Q: What does PET-OMat-S (machine-learned potential) give for NiAgSn8 (space group C222)?
A: The incompressibility is 45 GPa.

Q: What does MACE-MPA-0 (machine-learned potential) give for Cu5S4Te (space group I-4)?
A: The incompressibility is 71 GPa.

Task: estimate the PBEsol result for Te (space group Pm-3m).
Answer: incompressibility 58 GPa
Measurements on Te (P3121) find a bulk modulus of 24 GPa.

Task: estimate the PBEsol result for NbAs2 (niobium diarsenide) (space group C2/m) (started as C2).
Answer: incompressibility 140 GPa

Task: estimate the PET-OMat-S (machine-learned potential) result for Pd9CrSc2 (space group P4/mmm).
Answer: incompressibility 136 GPa

Q: What does MACE-MPA-0 (machine-learned potential) give for Cr3Sn2S8 (space group C2/m)?
A: The incompressibility is 55 GPa.

Q: What does LDA give for Al3S2 (space group R-3m)?
A: The incompressibility is 77 GPa.

Q: What does PET-OMat-S+D3(BJ) (machine-learned potential) give for SrBr2 (strontium dibromide) (space group R-3m)?
A: The incompressibility is 15 GPa.

Task: estimate the MACE-MPA-0 (machine-learned potential) result for IrRuMoO6 (space group P-3m1) (P-3m1 order with 33% unlike pairs) (remark: not the ground state).
Answer: incompressibility 306 GPa

Task: estimate the MACE-MPA-0 (machine-learned potential) result for In3Mn2 (space group P4/m) (on the lattice of Ti2In3).
Answer: incompressibility 53 GPa

Q: What does PBEsol give for Mg2Sr2SiGe (space group Ima2)?
A: The incompressibility is 44 GPa.

Q: What does MACE-MPA-0 (machine-learned potential) give for InAlCuAgTe4 (space group I-4)?
A: The incompressibility is 42 GPa.

Task: estimate the PET-OMat-S (machine-learned potential) result for Cu7Pt3 (space group Cm).
Answer: incompressibility 166 GPa

Task: estimate the HSE06 result for V4AuAlC2 (space group P-6m2).
Answer: incompressibility 204 GPa

Q: What does PET-OMat-S+D3(BJ) (machine-learned potential) give for Sn2Au4Ba2SeS5Te2 (space group P1)?
A: The incompressibility is 29 GPa.

Task: estimate the SevenNet-0+D3(BJ) (machine-learned potential) result for CdBaH4F8 (space group F222).
Answer: incompressibility 47 GPa

Task: estimate the r2SCAN result for Cd3AuSr4 (space group Pmm2).
Answer: incompressibility 28 GPa

Task: estimate the SevenNet-0 (machine-learned potential) result for Zn3GeO4 (space group P1).
Answer: incompressibility 64 GPa

Task: estimate the r2SCAN result for GaCuY (space group C2/m) (on the lattice of YAgGa).
Answer: incompressibility 52 GPa

Q: What does PBEsol give for Al2NiIr2CoHf2 (space group P-4m2)?
A: The incompressibility is 204 GPa.

Q: What does MACE-MPA-0 (machine-learned potential) give for Hg2Cu9Ge (space group P4/mmm)?
A: The incompressibility is 114 GPa.

Q: What does PBEsol give for PdV3N (space group Pm-3m)?
A: The incompressibility is 253 GPa.

Task: estimate the PET-OMAD-S (machine-learned potential) result for Ta6PdSn (space group P3).
Answer: incompressibility 189 GPa

Q: What does LDA give for Cr3Sn (space group Pm-3n)?
A: The incompressibility is 233 GPa.